Simulation summary

The N–Li complex (N_{O}–Li_{i}) in low quartz (SiO2) (charge +1, spin 1/2, about C1 symmetry, nucleus: O with 2 Si at 1.59 to 1.62 Å, 2.71 Å from the atom with the most spin) was studied in PBEsol on HSE06 geometries, where its Fermi contact hyperfine coupling a_iso of ¹⁷O equals -3.78 MHz, its ¹⁷O dipolar hyperfine coupling T (A∥ = a_iso + 2T) equals -5.50 MHz, its ¹⁷O NQCC equals -4.76 MHz and its Voronoi spin population of the atom equals 0.032 electrons.

Within HSE, the Ca–Hf complex (Ca_{Y}–Hf_{Y}) in cubic Y2O3 (Ia-3, #206) (charge -1, spin 1/2, on the Y site with 6 O at a mean 2.28 Å and the Y site with 6 O at a mean 2.28 Å, about C1 symmetry, nucleus: O with 4 Y at 2.21 to 2.28 Å, 4.16 Å from the atom with the most spin) is found to have a Fermi contact hyperfine coupling a_iso of ¹⁷O of -14.3 MHz, a ¹⁷O dipolar hyperfine coupling T (A∥ = a_iso + 2T) of -3.24 MHz, a ¹⁷O NQCC of -0.86 MHz, an electric field gradient asymmetry parameter of 0.85, a Voronoi spin population of the atom of 0.063 electrons and a local s-channel spin population (PAW-sphere projection) of 0.002 electrons.

Ti on Hf's site next to Y on Hf's site in HfZrO4 (Pc) (polar orthorhombic phase, Hf and Zr in alternate (001) planes, charge 0, spin 1/2, about C1 symmetry, nucleus: O with 2 Hf at 2.06 to 2.13 Å and 1 Zr at 2.18 Å, 2.7 Å from the atom with the most spin) was studied in PBEsol on HSE06 geometries (remark: a lower, rearranged state exists), where its Fermi contact hyperfine coupling a_iso of ¹⁷O equals -4.87 MHz, its ¹⁷O dipolar hyperfine coupling T (A∥ = a_iso + 2T) equals -10.3 MHz, its ¹⁷O NQCC equals 0.75 MHz and its Voronoi spin population of the atom equals 0.065 electrons.

Sc on Hf's site next to interstitial Li in monoclinic HfO2 (P21/c) (charge +1, spin 1/2, about C1 symmetry, nucleus: O with 1 Li at 2.07 Å, 2 Hf at 2.08 to 2.16 Å and 1 Sc at 2.10 Å, 2.62 Å from the atom with the most spin) was studied in HSE, where its Fermi contact hyperfine coupling a_iso of ¹⁷O equals -15.8 MHz, its ¹⁷O dipolar hyperfine coupling T (A∥ = a_iso + 2T) equals -13.9 MHz, its ¹⁷O NQCC equals -2.06 MHz, its electric field gradient asymmetry parameter equals 0.50, its Voronoi spin population of the atom equals 0.082 electrons and its local s-channel spin population (PAW-sphere projection) equals 0.003 electrons.

Within r2SCAN on HSE06 geometries, Rh on Al's site in alpha-Al2O3 (R-3c) (charge +2, spin 1, about C1 symmetry, nucleus: O with 3 Al at 1.89 to 2.06 Å and 1 Rh at 1.90 Å, 1.9 Å from the atom with the most spin) (remark: in a test radical the isotropic part was over 25% off the all-electron value) is found to have a Fermi contact hyperfine coupling a_iso of ¹⁷O of -11.8 MHz and a ¹⁷O dipolar hyperfine coupling T (A∥ = a_iso + 2T) of -14.3 MHz.

Zr-site Ag (Ag_{Zr}) in monoclinic ZrO2 (charge +2, spin 1/2, about C1 symmetry, nucleus: O with 1 Ag at 2.10 Å and 3 Zr at 2.24 to 2.57 Å, 2.57 Å from the atom with the most spin) was studied in HSE (remark: a lower, rearranged state exists), where its Fermi contact hyperfine coupling a_iso of ¹⁷O equals -14.2 MHz, its ¹⁷O dipolar hyperfine coupling T (A∥ = a_iso + 2T) equals -10.5 MHz, its ¹⁷O NQCC equals -7.92 MHz, its electric field gradient asymmetry parameter equals 0.21, its Voronoi spin population of the atom equals 0.077 electrons and its local s-channel spin population (PAW-sphere projection) equals 0.002 electrons.

Within r2SCAN on HSE06 geometries, Ge-site Rh (Rh_{Ge}) in rutile GeO2 (P42/mnm, #136) (charge 0, spin 1/2, about D2h symmetry, nucleus: O with 3 Ge at 1.88 to 1.91 Å, 3.93 Å from the atom with the most spin, mean of 8 alike) (remark: in a test radical the isotropic part was over 25% off the all-electron value) is found to have a Fermi contact hyperfine coupling a_iso of ¹⁷O of -0.80 MHz and a ¹⁷O dipolar hyperfine coupling T (A∥ = a_iso + 2T) of -0.73 MHz.

Within r2SCAN on HSE06 geometries, the Ca–Li complex (Ca_{Ga}–Li_{i}) in β-Ga2O3 (charge +1, spin 1/2, on the Ga site with 6 O at a mean 2.00 Å, about C1 symmetry, nucleus: O with 2 Ga at 1.91 to 2.07 Å and 1 Ca at 2.31 Å, with the most spin) (remark: in a test radical the isotropic part was over 25% off the all-electron value) is found to have a Fermi contact hyperfine coupling a_iso of ¹⁷O of -92.7 MHz and a ¹⁷O dipolar hyperfine coupling T (A∥ = a_iso + 2T) of -108 MHz.